| crystal | space group | case | functional | cell volume per atom [Å^3/atom] |
|---|---|---|---|---|
| RuO4 | C2/c | (100) in-plane biaxial strain of -2% | r2SCAN+D3(BJ) | 14.1 |